Q: What does LDA give for orthorhombic NiCuAg5Zn (space group Pmmm, No. 47) (remark: doubtful: it includes the strain energy of another functional's geometry)?
A: The energy relative to the composition-weighted average of NiCu6Zn and NiAg6Zn in their P4/mmm forms is 36.44 meV per atom.